Relaxed structures from a DFT study of Si on As's site next to Si on B's site in BAs (F-43m)

They can include metastable forms and reference structures, such as a clean host or a free molecule. Learned potentials proposed many of the starting structures, and made any amorphous part.

A periodic cell (As127B127Si2), relaxed in HSE06:
256
Lattice="-9.5425 9.5425 9.5425 9.5425 -9.5425 9.5425 9.5425 9.5425 -9.5425" pbc="T T T"
B 9.542 7.159 -7.157
B 7.156 9.542 -7.158
B 7.159 7.159 -4.771
B 9.536 4.808 -4.74
As 8.348 3.579 -3.572
As 13.146 3.582 -3.553
As 5.964 5.963 -3.582
As 10.736 5.988 -3.557
As 8.349 8.353 -3.578
As 5.97 10.735 -3.586
B 4.756 2.387 -2.373
B 9.541 2.386 -2.38
B 14.327 2.385 -2.371
B 7.154 4.773 -2.384
B 11.93 4.775 -2.379
B 4.772 7.155 -2.388
B 9.54 7.171 -2.373
B 7.158 9.545 -2.387
B 4.783 11.93 -2.4
As 3.57 1.193 -1.186
As 8.347 1.192 -1.19
As 13.122 1.194 -1.189
As 1.191 3.578 -1.193
As 5.962 3.578 -1.191
As 10.735 3.58 -1.19
As 3.58 5.96 -1.196
As 8.349 5.966 -1.191
As 5.968 8.347 -1.196
As 3.6 10.734 -1.217
As 3.574 15.506 -1.192
B -0.001 0 0
B 4.769 0.002 0.002
B 9.541 0 0.001
B 14.312 0.001 0.001
B 2.38 2.386 0.004
B 7.155 2.386 0.001
B 11.927 2.386 0.001
B 4.771 4.77 0.001
B 9.541 4.772 0.001
B 2.387 7.15 -0.004
B 7.158 7.156 0.001
B 11.925 7.158 0.002
B 4.777 9.54 -0.004
B 2.416 11.934 -0.037
As 1.302 10.625 1.091
As 3.578 -1.189 1.193
As 8.349 -1.192 1.194
As 13.112 -1.184 1.193
As 17.89 -1.193 1.191
As 1.19 1.193 1.194
As 5.964 1.194 1.194
As 10.732 1.195 1.194
As 15.506 1.193 1.193
As -1.192 3.578 1.194
As 3.577 3.577 1.193
As 8.35 3.577 1.193
As 13.12 3.578 1.194
As 1.193 5.961 1.191
As 5.971 5.956 1.193
As 10.733 5.964 1.194
As 3.603 8.324 1.19
As 8.35 8.35 1.193
As 5.966 10.734 1.191
As 3.584 13.122 1.192
As 1.182 15.509 1.184
Si -0.049 11.976 2.337
B 4.783 -2.371 2.384
B 9.542 -2.386 2.385
B 14.298 -2.371 2.382
B 2.385 0.001 2.386
B 7.16 0.004 2.385
B 11.922 0.005 2.385
B -0.001 2.385 2.385
B 4.77 2.386 2.386
B 9.541 2.386 2.386
B 14.313 2.385 2.385
B 2.385 4.77 2.385
B 7.16 4.767 2.386
B 11.923 4.767 2.385
B 4.785 7.142 2.386
B -0.002 7.151 2.385
B 9.541 7.157 2.386
B 2.423 9.504 2.39
B 7.157 9.543 2.385
B 4.776 11.929 2.385
B 2.416 14.351 2.38
As 3.6 -3.555 3.58
As 8.35 -3.579 3.577
As 13.119 -3.577 3.576
As 1.191 -1.191 3.578
As 5.97 -1.185 3.578
As 10.734 -1.192 3.577
As 15.505 -1.192 3.576
As -1.192 1.193 3.576
As 3.577 1.194 3.578
As 8.35 1.195 3.578
As 13.119 1.193 3.577
As -3.579 3.578 3.577
As 1.189 3.578 3.576
As 5.964 3.578 3.578
As 10.732 3.577 3.578
As -1.195 5.961 3.579
As 3.579 5.96 3.577
As 8.349 5.964 3.578
As 13.112 5.957 3.578
As 1.193 8.339 3.579
As 5.967 8.348 3.577
As 3.588 10.734 3.579
As -1.203 15.509 3.569
As -1.295 10.625 3.689
As 1.302 13.223 3.689
B 4.777 -4.767 4.773
B 2.387 -2.378 4.773
B 7.158 -2.385 4.769
B 11.927 -2.388 4.768
B 0 0.001 4.771
B 4.772 0.003 4.77
B 9.542 0 4.77
B 14.315 0.001 4.768
B -2.383 2.386 4.767
B 2.38 2.386 4.766
B 7.156 2.386 4.771
B 11.927 2.385 4.77
B -0.001 4.77 4.771
B 4.769 4.77 4.77
B 9.541 4.771 4.771
B 14.312 4.769 4.769
B -2.39 7.15 4.773
B 2.387 7.153 4.773
B 7.157 7.158 4.77
B 11.924 7.155 4.77
B 0.004 9.504 4.809
B 4.775 9.54 4.773
B -2.424 11.934 4.802
B 2.423 11.923 4.809
As 8.35 -5.964 5.963
As 13.117 -5.964 5.965
As 5.968 -3.575 5.966
As 10.734 -3.585 5.956
As 3.58 -1.188 5.966
As 8.349 -1.194 5.961
As 13.122 -1.195 5.959
As 1.191 1.194 5.963
As 5.962 1.195 5.963
As 10.734 1.194 5.962
As -1.193 3.577 5.963
As 3.569 3.578 5.955
As 8.347 3.58 5.964
As 13.121 3.578 5.961
As -3.583 5.96 5.966
As 1.191 5.96 5.966
As 5.962 5.965 5.961
As 10.733 5.965 5.963
As -1.197 8.324 5.989
As 3.578 8.349 5.964
As 8.349 8.358 5.955
As -3.603 10.734 5.986
As 1.193 10.734 5.974
As 5.967 10.736 5.966
B 9.54 -2.399 7.142
B 11.93 -0.002 7.149
B 4.755 2.389 7.142
B 9.538 7.172 7.142
B 9.541 -7.157 7.157
B 7.158 -4.772 7.158
B 11.925 -4.774 7.156
B 4.772 -2.384 7.158
B 2.384 0.003 7.159
B 7.159 0 7.154
B 0 2.386 7.157
B 9.542 2.385 7.154
B -2.385 4.77 7.158
B 2.384 4.77 7.156
B 7.152 4.775 7.153
B 11.928 4.768 7.154
B 0 7.142 7.171
B -4.774 7.155 7.158
B 4.77 7.157 7.156
B -2.39 9.54 7.163
B 2.387 9.54 7.161
B 7.157 9.544 7.156
As 8.349 -3.58 8.348
As 10.736 -1.215 8.326
As -1.193 1.194 8.35
As 3.577 1.195 8.349
As 8.34 1.202 8.347
As -3.577 3.578 8.348
As 5.943 3.574 8.329
As 10.725 3.587 8.347
As 3.575 5.965 8.348
As 8.353 5.984 8.329
As 5.962 8.353 8.348
As 10.733 8.35 8.348
As 8.349 -8.35 8.35
As 5.971 -5.964 8.357
As 3.58 -3.575 8.354
As 1.192 -1.185 8.356
As 5.964 -1.189 8.35
As 1.192 3.578 8.35
As -1.194 5.956 8.357
As -3.583 8.347 8.354
As 1.191 8.348 8.353
B 7.16 -7.158 9.546
B 4.771 -4.772 9.544
B 9.541 -4.773 9.542
B 7.154 -2.388 9.54
B -0.001 0.004 9.546
B 4.768 0 9.546
B 9.536 -0.031 9.505
B -2.385 2.386 9.542
B 2.385 2.386 9.543
B 7.134 2.399 9.52
B -4.77 4.773 9.54
B 0 4.767 9.546
B 4.767 4.775 9.539
B 9.528 4.794 9.52
B -7.157 7.159 9.545
B -2.385 7.156 9.544
B 2.384 7.158 9.543
B 7.152 7.16 9.539
Si 8.2 3.727 10.586
As 5.962 -3.58 10.736
As 3.574 -1.194 10.735
As 8.348 -1.199 10.734
As 1.192 1.195 10.736
As 5.96 1.202 10.726
As -1.193 3.577 10.736
As 3.578 3.58 10.733
As -3.577 5.966 10.736
As 1.192 5.964 10.736
As 5.943 5.984 10.739
B 7.155 -4.773 11.927
B 4.756 -2.399 11.927
B 2.383 0 11.928
B 7.119 -0.031 11.922
B -0.001 2.386 11.927
B 4.768 2.385 11.928
B -2.385 4.772 11.927
B 2.385 4.771 11.927
B 7.134 4.793 11.914
As 1.191 -1.192 13.12
As 5.939 -1.215 13.122
As -1.193 1.195 13.118
As 3.576 1.194 13.12
As -3.576 3.58 13.122
As 1.192 3.577 13.119
As 5.961 3.587 13.111
B -0.002 0.005 14.309
B 4.762 -0.002 14.316
B -2.385 2.386 14.313
B 2.383 2.385 14.314
B -0.001 4.767 14.309
B 4.768 4.768 14.314
As 3.572 -1.195 15.509
As 1.191 1.193 15.506
B 2.382 0.001 16.701

A periodic cell (As127B127Si2), relaxed in DD-r2SCAN (10.7% exact exchange):
256
Lattice="-9.5469 9.5469 9.5469 9.5469 -9.5469 9.5469 9.5469 9.5469 -9.5469" pbc="T T T"
B 9.546 7.163 -7.16
B 7.159 9.547 -7.161
B 7.162 7.163 -4.773
B 9.54 4.811 -4.742
As 8.351 3.581 -3.574
As 13.151 3.584 -3.555
As 5.966 5.967 -3.583
As 10.74 5.991 -3.558
As 8.352 8.357 -3.579
As 5.972 10.741 -3.588
B 4.758 2.388 -2.374
B 9.545 2.388 -2.381
B 14.333 2.386 -2.373
B 7.156 4.776 -2.385
B 11.934 4.778 -2.38
B 4.773 7.159 -2.389
B 9.544 7.175 -2.374
B 7.161 9.549 -2.388
B 4.785 11.935 -2.401
As 3.571 1.194 -1.187
As 8.35 1.193 -1.19
As 13.127 1.195 -1.19
As 5.964 3.58 -1.191
As 10.74 3.582 -1.19
As 3.581 5.963 -1.197
As 8.353 5.969 -1.191
As 5.97 8.352 -1.197
As 3.6 10.739 -1.217
As 3.575 15.514 -1.193
B 4.771 0.003 0.002
B 9.545 0.001 0.001
B 14.318 0.002 0.001
B 2.381 2.387 0.004
B 7.158 2.388 0.002
B 11.932 2.387 0.001
B 4.773 4.772 0.001
B 9.545 4.774 0.002
B 2.388 7.154 -0.004
B 7.16 7.16 0.001
B 11.93 7.162 0.002
B 4.779 9.545 -0.004
B 2.416 11.94 -0.037
As 1.3 10.632 1.093
As 3.579 -1.19 1.193
As 8.352 -1.193 1.194
As 13.117 -1.185 1.194
As 17.897 -1.193 1.192
As 1.19 1.194 1.195
As 5.966 1.195 1.194
As 10.736 1.196 1.194
As 15.513 1.194 1.194
As -1.194 3.58 1.195
As 3.578 3.579 1.194
As 8.353 3.579 1.194
As 13.125 3.58 1.194
As 1.193 5.964 1.192
As 5.973 5.959 1.193
As 10.738 5.967 1.194
As 3.604 8.329 1.19
As 8.353 8.354 1.194
As 5.969 10.74 1.192
As 3.585 13.128 1.193
As 1.182 15.517 1.184
Si -0.048 11.98 2.34
B 4.785 -2.372 2.385
B 9.546 -2.386 2.386
B 14.304 -2.372 2.383
B 2.385 0.002 2.387
B 7.162 0.005 2.387
B 11.927 0.005 2.386
B -0.002 2.387 2.386
B 4.772 2.388 2.387
B 9.545 2.388 2.387
B 14.319 2.387 2.386
B 2.385 4.772 2.386
B 7.162 4.77 2.387
B 11.928 4.77 2.387
B 4.786 7.146 2.388
B -0.002 7.155 2.386
B 9.545 7.161 2.387
B 2.423 9.509 2.391
B 7.16 9.548 2.386
B 4.777 11.935 2.386
B 2.416 14.358 2.381
As 3.6 -3.556 3.581
As 8.353 -3.58 3.579
As 13.125 -3.579 3.578
As 1.191 -1.191 3.579
As 5.972 -1.186 3.58
As 10.738 -1.192 3.579
As 15.511 -1.192 3.578
As -1.194 1.194 3.578
As 3.578 1.195 3.58
As 8.353 1.196 3.58
As 13.125 1.194 3.579
As 1.189 3.58 3.578
As 5.966 3.58 3.58
As 10.737 3.579 3.58
As -1.197 5.964 3.581
As 3.58 5.964 3.579
As 8.353 5.967 3.58
As 13.118 5.96 3.58
As 1.193 8.343 3.581
As 5.969 8.352 3.579
As 3.589 10.74 3.581
As -1.204 15.517 3.571
As -1.295 10.632 3.689
As 1.3 13.227 3.688
B 4.779 -4.769 4.776
B 2.387 -2.378 4.776
B 7.161 -2.385 4.771
B 11.931 -2.388 4.771
B -0.001 0.002 4.774
B 4.774 0.003 4.773
B 9.546 0 4.772
B 14.321 0.001 4.771
B -2.384 2.387 4.769
B 2.38 2.388 4.769
B 7.159 2.388 4.773
B 11.932 2.387 4.772
B -0.002 4.772 4.773
B 4.771 4.773 4.772
B 9.545 4.774 4.773
B 14.318 4.771 4.771
B -2.392 7.154 4.776
B 2.387 7.156 4.776
B 7.16 7.162 4.772
B 11.929 7.159 4.773
B 0.003 9.509 4.811
B 4.776 9.545 4.776
B -2.425 11.94 4.805
B 2.423 11.93 4.811
As 8.353 -5.967 5.966
As 13.122 -5.967 5.968
As 5.97 -3.576 5.969
As 10.739 -3.587 5.959
As 3.581 -1.188 5.969
As 8.352 -1.194 5.964
As 13.128 -1.195 5.962
As 1.191 1.195 5.966
As 5.964 1.196 5.966
As 10.738 1.194 5.965
As -1.195 3.579 5.966
As 3.57 3.58 5.959
As 8.35 3.582 5.967
As 13.126 3.58 5.964
As -3.585 5.963 5.969
As 1.191 5.964 5.969
As 5.964 5.968 5.964
As 10.737 5.968 5.966
As -1.198 8.329 5.992
As 3.579 8.353 5.967
As 8.353 8.362 5.959
As -3.605 10.739 5.989
As 1.193 10.74 5.977
As 5.969 10.742 5.969
B 9.544 -2.399 7.146
B 4.758 2.39 7.146
B 9.542 7.175 7.146
B 9.545 -7.16 7.16
B 7.16 -4.774 7.161
B 11.93 -4.776 7.159
B 4.773 -2.384 7.162
B 2.385 0.003 7.162
B 7.162 0 7.158
B 11.934 -0.002 7.152
B -0.001 2.388 7.16
B 9.546 2.387 7.158
B -2.387 4.772 7.161
B 2.384 4.773 7.159
B 7.155 4.778 7.157
B 11.933 4.771 7.158
B -0.001 7.146 7.174
B -4.777 7.159 7.162
B 4.772 7.161 7.16
B -2.392 9.545 7.167
B 2.387 9.545 7.165
B 7.16 9.549 7.159
As 10.74 -1.215 8.33
As 5.946 3.577 8.334
As 8.356 5.987 8.334
As 8.353 -8.353 8.354
As 5.973 -5.966 8.361
As 10.738 -5.967 8.354
As 3.581 -3.576 8.358
As 8.353 -3.582 8.352
As 1.192 -1.186 8.36
As 5.966 -1.19 8.354
As -1.194 1.195 8.354
As 3.578 1.196 8.353
As 8.343 1.203 8.351
As -3.58 3.58 8.352
As 1.192 3.58 8.354
As 10.729 3.59 8.351
As -1.195 5.959 8.361
As 3.576 5.968 8.352
As -3.585 8.352 8.358
As 1.191 8.352 8.357
As 5.964 8.357 8.352
As 10.737 8.355 8.352
B 9.545 -9.547 9.547
B 4.773 -4.774 9.549
B 9.545 -4.775 9.546
B 7.156 -2.389 9.545
B 9.54 -0.031 9.51
B -2.387 2.388 9.546
B 2.385 2.388 9.547
B 7.138 2.402 9.526
B -4.773 4.776 9.545
B 4.768 4.778 9.543
B 9.53 4.795 9.526
B -2.387 7.16 9.549
B 2.384 7.162 9.548
B 7.155 7.164 9.543
B 7.162 -7.16 9.551
B -0.001 0.005 9.551
B 4.77 0 9.55
B -0.001 4.77 9.551
B -7.161 7.163 9.55
Si 8.207 3.726 10.595
As 5.964 -3.582 10.741
As 3.575 -1.194 10.74
As 8.351 -1.199 10.74
As 1.192 1.196 10.742
As 5.963 1.203 10.731
As -1.194 3.579 10.742
As 3.579 3.582 10.739
As -3.58 5.969 10.741
As 1.192 5.967 10.741
As 5.946 5.987 10.744
B 7.158 -4.775 11.933
B 4.758 -2.399 11.932
B 2.384 0 11.934
B 7.121 -0.031 11.928
B -0.001 2.388 11.933
B 4.77 2.387 11.934
B -2.387 4.774 11.933
B 2.385 4.774 11.933
B 7.138 4.795 11.918
As 5.966 -5.967 13.126
As 1.191 -1.192 13.127
As 5.942 -1.215 13.128
As -1.194 1.196 13.125
As 3.577 1.195 13.126
As -3.578 3.582 13.128
As 1.192 3.579 13.125
As 5.963 3.59 13.117
B -0.002 0.005 14.316
B 4.764 -0.002 14.323
B -2.387 2.387 14.32
B 2.384 2.387 14.321
B -0.001 4.77 14.316
B 4.77 4.771 14.321
As 3.573 -1.195 15.516
As 1.191 1.194 15.513
B 2.382 0.001 16.709

A periodic cell (As127B127Si2), relaxed in r2SCAN:
256
Lattice="-9.5691 9.5691 9.5691 9.5691 -9.5691 9.5691 9.5691 9.5691 -9.5691" pbc="T T T"
B 9.568 7.179 -7.177
B 9.562 4.822 -4.753
B 7.179 7.179 -4.784
As 8.371 3.59 -3.582
As 13.181 3.592 -3.563
As 5.98 5.981 -3.592
As 10.765 6.005 -3.567
As 8.371 8.377 -3.588
As 5.986 10.766 -3.596
B 4.769 2.394 -2.379
B 9.567 2.394 -2.387
B 14.366 2.392 -2.378
B 7.173 4.787 -2.39
B 11.962 4.789 -2.385
B 4.784 7.176 -2.394
B 9.566 7.191 -2.38
B 7.178 9.572 -2.393
B 4.796 11.963 -2.406
As 3.579 1.197 -1.189
As 8.37 1.196 -1.193
As 13.158 1.197 -1.192
As 5.978 3.588 -1.194
As 10.765 3.591 -1.193
As 3.589 5.977 -1.199
As 8.372 5.983 -1.194
As 5.984 8.371 -1.199
As 3.609 10.764 -1.22
As 3.584 15.55 -1.196
B 4.782 0.002 0.003
B 9.567 0.001 0.001
B 14.351 0.002 0.001
B 2.386 2.393 0.004
B 7.175 2.393 0.002
B 11.96 2.393 0.001
B 4.784 4.783 0.001
B 9.567 4.785 0.002
B 2.393 7.17 -0.004
B 7.177 7.176 0.001
B 11.958 7.178 0.003
B 4.79 9.567 -0.004
B 2.422 11.967 -0.037
As 1.303 10.657 1.096
As 3.588 -1.193 1.196
As 8.372 -1.195 1.197
As 13.148 -1.188 1.197
As 17.939 -1.196 1.194
As 1.193 1.196 1.197
As 5.98 1.198 1.197
As 10.761 1.199 1.197
As 15.549 1.196 1.197
As -1.196 3.588 1.197
As 3.586 3.588 1.197
As 8.373 3.588 1.197
As 13.156 3.588 1.197
As 1.195 5.978 1.194
As 5.987 5.973 1.196
As 10.763 5.981 1.197
As 3.612 8.348 1.193
As 8.372 8.374 1.196
As 5.983 10.765 1.194
As 3.593 13.159 1.195
As 1.185 15.553 1.187
Si -0.049 12.009 2.345
B 4.796 -2.378 2.391
B 9.568 -2.392 2.392
B 14.338 -2.378 2.389
B 2.391 0.002 2.393
B 7.179 0.005 2.392
B 11.955 0.005 2.391
B 16.745 0 2.392
B -0.002 2.392 2.392
B 4.783 2.393 2.393
B 9.567 2.393 2.393
B 14.352 2.392 2.392
B 2.39 4.784 2.392
B 7.179 4.781 2.393
B 11.956 4.781 2.392
B -0.002 7.172 2.391
B 4.797 7.163 2.393
B 9.567 7.177 2.393
B 2.429 9.532 2.396
B 7.177 9.57 2.392
B 4.789 11.963 2.391
B 2.422 14.391 2.387
As 3.609 -3.565 3.59
As 8.372 -3.588 3.587
As 13.155 -3.587 3.587
As 1.194 -1.194 3.588
As 5.986 -1.188 3.588
As 10.763 -1.195 3.587
As 15.547 -1.195 3.587
As -1.196 1.196 3.586
As 3.586 1.197 3.588
As 8.373 1.199 3.589
As 13.155 1.197 3.587
As 1.192 3.588 3.586
As 5.98 3.588 3.588
As 10.762 3.588 3.589
As -1.199 5.978 3.589
As 3.589 5.977 3.587
As 8.372 5.981 3.588
As 13.149 5.974 3.588
As 1.196 8.363 3.589
As 5.983 8.372 3.587
As 3.597 10.765 3.589
As -1.207 15.553 3.579
As -1.298 10.657 3.697
As 1.303 13.258 3.697
B 4.79 -4.78 4.787
B 2.393 -2.384 4.787
B 7.178 -2.391 4.782
B 11.959 -2.394 4.782
B -0.001 0.002 4.785
B 4.785 0.003 4.784
B 9.568 0 4.783
B 14.354 0.001 4.782
B -2.39 2.393 4.78
B 2.386 2.394 4.78
B 7.175 2.393 4.785
B 11.96 2.392 4.783
B -0.002 4.784 4.784
B 4.782 4.784 4.783
B 9.567 4.785 4.785
B 14.351 4.782 4.782
B -2.398 7.17 4.787
B 2.393 7.173 4.787
B 7.176 7.178 4.783
B 11.957 7.175 4.784
B 0.003 9.531 4.823
B 4.787 9.567 4.787
B -2.431 11.967 4.816
B 2.429 11.958 4.823
As 8.372 -5.981 5.98
As 13.153 -5.98 5.981
As 5.984 -3.585 5.983
As 10.764 -3.595 5.973
As 3.589 -1.191 5.983
As 8.371 -1.196 5.977
As 13.158 -1.198 5.975
As 1.194 1.197 5.98
As 5.978 1.198 5.98
As 10.763 1.197 5.979
As -1.197 3.588 5.98
As 3.579 3.588 5.972
As 8.37 3.59 5.981
As 13.157 3.589 5.977
As -3.593 5.977 5.983
As 1.194 5.977 5.983
As 5.978 5.982 5.978
As 10.762 5.982 5.98
As -1.201 8.348 6.006
As 3.587 8.373 5.981
As 8.372 8.382 5.972
As -3.614 10.764 6.003
As 1.196 10.765 5.991
As 5.983 10.767 5.983
B 9.567 -7.177 7.177
B 7.177 -4.785 7.178
B 11.958 -4.787 7.176
B 4.784 -2.39 7.178
B 9.566 -2.405 7.163
B 2.39 0.003 7.179
B 7.178 0 7.175
B 11.962 -0.002 7.168
B -0.001 2.393 7.177
B 4.769 2.396 7.162
B 9.568 2.393 7.175
B -2.393 4.783 7.178
B 2.389 4.784 7.176
B 7.171 4.789 7.173
B 11.96 4.782 7.175
B -4.788 7.176 7.178
B -0.001 7.163 7.191
B 4.783 7.177 7.177
B 9.564 7.192 7.162
B -2.398 9.567 7.184
B 2.393 9.567 7.181
B 7.176 9.571 7.176
As 10.765 -1.218 8.349
As 8.372 -8.373 8.374
As 5.987 -5.98 8.381
As 10.763 -5.981 8.373
As 3.589 -3.585 8.378
As 8.372 -3.59 8.372
As 1.195 -1.188 8.38
As 5.98 -1.192 8.373
As -1.197 1.198 8.373
As 3.586 1.198 8.372
As 8.362 1.206 8.37
As -3.588 3.588 8.371
As 1.195 3.588 8.373
As 5.96 3.585 8.353
As 10.754 3.598 8.37
As -1.198 5.973 8.381
As 3.584 5.982 8.372
As 8.375 6.001 8.353
As -3.593 8.371 8.378
As 1.194 8.371 8.377
As 5.978 8.376 8.372
As 10.762 8.374 8.372
B 9.562 -0.031 9.532
B 7.156 2.409 9.55
B 9.551 4.805 9.549
B 9.567 -9.569 9.569
B 7.179 -7.177 9.573
B 4.784 -4.785 9.571
B 9.567 -4.786 9.569
B 7.173 -2.394 9.567
B -0.001 0.005 9.573
B 4.781 0 9.572
B -2.392 2.393 9.569
B 2.391 2.393 9.569
B -4.784 4.787 9.567
B -0.001 4.781 9.573
B 4.779 4.789 9.565
B -7.178 7.179 9.572
B -2.393 7.176 9.571
B 2.389 7.178 9.57
B 7.171 7.181 9.565
Si 8.226 3.734 10.62
As 5.978 -3.59 10.766
As 3.584 -1.196 10.765
As 8.371 -1.202 10.764
As 1.195 1.199 10.766
As 5.977 1.206 10.756
As -1.197 3.588 10.766
As 3.587 3.59 10.764
As -3.588 5.983 10.766
As 1.195 5.981 10.766
As 5.96 6.001 10.769
B 7.156 4.805 11.945
B 7.175 -4.786 11.961
B 4.769 -2.405 11.96
B 2.389 0 11.962
B 7.138 -0.031 11.956
B -0.001 2.393 11.961
B 4.781 2.393 11.962
B -2.392 4.785 11.961
B 2.391 4.785 11.961
As 5.977 3.598 13.148
As 5.98 -5.981 13.156
As 1.194 -1.195 13.157
As 5.956 -1.218 13.159
As -1.197 1.199 13.155
As 3.585 1.197 13.157
As -3.587 3.591 13.158
As 1.195 3.588 13.155
B -0.002 0.005 14.349
B -0.001 4.781 14.349
B 4.775 -0.002 14.356
B -2.392 2.393 14.354
B 2.389 2.392 14.354
B 4.781 4.782 14.354
As 1.194 1.197 15.549
As 3.582 -1.198 15.552
B 2.388 0.001 16.748
